Computed values

Within HSE06 hybrid DFT, the (010) surface of Pb2SnS3 (Pmmn) (12.4 Å film) is found to have a surface energy of 0.16 J/m². Within GAM, the (001) surface of Ga2Al (P4/mmm) (12.2 Å film) is found to have a surface energy of 0.16 J/m². Within MACE-MPA-0 (machine-learned potential), the (11-20) surface of RuCo3 (P-6m2) (5.1 Å film) is found to have a surface energy of 2.54 J/m². The (110) surface of MgTaNi2 (P4/mmm) (8.7 Å film) was studied in PET-OMat-S (machine-learned potential), where its surface energy equals 1.60 J/m². Within GGA-PBEsol, the (100) surface of MgNiSn2 (Cmmm) (6.9 Å film) is found to have a surface energy of 0.86 J/m². The (11-20) surface of WC-type ZrSe (10.6 Å film) was studied in r2SCAN meta-GGA, where its surface energy equals 1.53 J/m². Measurements on SiC (hexagonal, P63mc) find a mean surface energy of 3 J/m². The (010) surface of SiC (Amm2) (6.3 Å film) was studied in vdW-DF3-opt2 (remark: doubtful: it includes the strain energy of another functional's geometry), where its surface energy equals 2.65 J/m². Within HISS, the (110) surface of Hf3GaN (Cmcm) (9.5 Å film) (remark: doubtful: it includes the strain energy of another functional's geometry) is found to have a surface energy of 2.41 J/m². Within PET-OMat-S (machine-learned potential), the (110) surface of ZrAuGa (F-43m) (8.8 Å film) is found to have a surface energy of 1.68 J/m². The (010) surface of Sc6GeS5 (C2/m) (16.5 Å film) was studied in r2SCAN+SOC, where its surface energy equals 1.11 J/m². The (010) surface of Pd2AsTe (P21/c) (12.9 Å film) was studied in AM05 (remark: doubtful: it includes the strain energy of another functional's geometry), where its surface energy equals 0.86 J/m². The (110) surface of FrAt (francium astatide) (Pm-3m) (13.2 Å film) was studied in PET-MAD-S 1.6 (machine-learned potential), where its surface energy equals 0.16 J/m². Within MACE-MPA-0 (machine-learned potential), the (100) surface of HfGeO4 (P-421m) (9.2 Å film) is found to have a surface energy of 0.89 J/m². The (010) surface of Ba3In2As4 (C2/m) (8.8 Å film) was studied in r2SCAN meta-GGA, where its surface energy equals 0.62 J/m². The (010) surface of NbW4Mo (Amm2) (9.5 Å film) was studied in HSEsol (remark: doubtful: it includes the strain energy of another functional's geometry), where its surface energy equals 4.36 J/m². The (100) surface of La2Ir2Ni (Immm) (8.5 Å film) was studied in HSE06 hybrid DFT (remark: doubtful: it includes the strain energy of another functional's geometry), where its surface energy equals 1.26 J/m². The (110) surface of Co2PdAl3 (P4/mmm) (4.0 Å film) was studied in GGA-PBEsol, where its surface energy equals 2.21 J/m². Within r2SCAN+SOC, the (0001) surface of Pd3Cu (P6_3/mmc) (11.1 Å film) is found to have a surface energy of 1.47 J/m². Within HSE06 hybrid DFT, the (11-20) surface of BaSrPd2P2 (P-3m1) (6.2 Å film) (remark: doubtful: it includes the strain energy of another functional's geometry) is found to have a surface energy of 0.92 J/m². Within GGA-PBEsol, the (100) surface of CsZnInP2 (C2/m) (13.3 Å film) is found to have a surface energy of 0.45 J/m². Within HISS, the (110) surface of SrSbS2I (P21/m) (16.8 Å film) (remark: doubtful: it includes the strain energy of another functional's geometry) is found to have a surface energy of 0.11 J/m². The (110) surface of Ta5W4Al (P4/mmm) (6.9 Å film) was studied in HSE12s (remark: doubtful: it includes the strain energy of another functional's geometry), where its surface energy equals 3.11 J/m². Within MACE-MPA-0 (machine-learned potential), the (100) surface of ordered In0.8Ga0.2As (I-4m2) (8.5 Å film) is found to have a surface energy of 0.46 J/m². Within MS1, the (010) surface of Mg2Zn3SSe4 (Cm) (8.1 Å film) (remark: doubtful: it includes the strain energy of another functional's geometry) is found to have a surface energy of 0.42 J/m². Within PET-OMat-S (machine-learned potential), the (010) surface of Cd2HgSe2Te (Cm) (6.6 Å film) is found to have a surface energy of 0.21 J/m². The (100) surface of ordered Hf0.4Zr0.6C (C2/m) (4.7 Å film) was studied in GGA-PBEsol, where its surface energy equals 4.14 J/m². The (110) surface of ScAu (Pm-3m) (19.0 Å film) was studied in HSEsol (remark: doubtful: it includes the strain energy of another functional's geometry), where its surface energy equals 1.33 J/m². The (110) surface of Tl2HgBr4 (C2/m) (8.4 Å film) was studied in HSE06 hybrid DFT, where its surface energy equals 0.05 J/m². The (110) surface of ZrPd2Ag (P4/mmm) (4.8 Å film) was studied in vdW-DF-cx (remark: doubtful: it includes the strain energy of another functional's geometry), where its surface energy equals 1.66 J/m². The (11-20) surface of BaNiO3 (barium nickel trioxide) (P6_3mc) (11.2 Å film) was studied in HSE06 hybrid DFT (remark: doubtful: it includes the strain energy of another functional's geometry), where its surface energy equals 0.90 J/m². Within SevenNet-0 (machine-learned potential), the (11-20) surface of Y2Ga2Se (R-3m) (6.1 Å film) is found to have a surface energy of 0.86 J/m². The (101) surface of HfTa4Nb5 (P4/mmm) (12.9 Å film) was studied in rev-vdW-DF2 (remark: doubtful: it includes the strain energy of another functional's geometry), where its surface energy equals 2.55 J/m².